Simulation summary

Q: What does r2SCAN meta-GGA give for tetragonal MnPt₉Zn₂ (space group P4/mmm)?
A: The shear modulus μ is 80.2 GPa, the E is 216 GPa, the Poisson's ratio (μ) is 0.35, the crystal density is 18.1 g/cm³, the bulk modulus (K) is 232 GPa and the universal anisotropy factor A_U is 0.44.

Task: estimate the r2SCAN meta-GGA result for tetragonal Sc₂Zn₂In (space group P4/mbm).
Answer: shear modulus μ 39.3 GPa, E 101 GPa, Poisson's ratio (μ) 0.29, crystal density 5.78 g/cm³, bulk modulus (K) 76.9 GPa and universal anisotropy factor A_U 7.1

Task: estimate the r2SCAN+rVV10 result for (XeF2)(IF5) (space group I4/m).
Answer: shear modulus μ 9.8 GPa, E 24.9 GPa, Poisson's ratio (μ) 0.27, crystal density 4.38 g/cm³, bulk modulus (K) 17.7 GPa and universal anisotropy factor A_U 1.0
Measurements on (XeF2)(IF5) (I4/m) find a density of 4.05 g/cm³ (single crystal, X-ray density, X-ray diffraction).

Q: What does r2SCAN+U+rVV10 give for monoclinic NaMn₃Cl₈ (space group C2/m)?
A: The shear modulus μ is 10.8 GPa, the E is 27.5 GPa, the Poisson's ratio (μ) is 0.27, the crystal density is 2.83 g/cm³, the bulk modulus (K) is 18.0 GPa and the universal anisotropy factor A_U is 3.0.

Q: What does r2SCAN+rVV10 give for Ag3BiSe3 (space group R-3)?
A: The shear modulus μ is 17.3 GPa, the E is 45.1 GPa, the Poisson's ratio (μ) is 0.30, the crystal density is 7.62 g/cm³, the bulk modulus (K) is 37.3 GPa and the universal anisotropy factor A_U is 1.5.

Q: What does r2SCAN meta-GGA give for hexagonal BaPd₃Zn₂ (space group P6/mmm)?
A: The shear modulus μ is 44.5 GPa, the E is 116 GPa, the Poisson's ratio (μ) is 0.30, the crystal density is 8.58 g/cm³, the bulk modulus (K) is 96.7 GPa and the universal anisotropy factor A_U is 0.04.

Q: What does r2SCAN meta-GGA give for hexagonal LaZnGa (space group P6₃mc)?
A: The shear modulus μ is 43.5 GPa, the E is 107 GPa, the Poisson's ratio (μ) is 0.23, the crystal density is 6.55 g/cm³, the bulk modulus (K) is 63.9 GPa and the universal anisotropy factor A_U is 0.55.

Q: What does r2SCAN meta-GGA give for orthorhombic YZrCo₂Zn (space group Imm2)?
A: The shear modulus μ is 41.1 GPa, the E is 110 GPa, the Poisson's ratio (μ) is 0.33, the crystal density is 7.09 g/cm³, the bulk modulus (K) is 110 GPa and the universal anisotropy factor A_U is 0.64.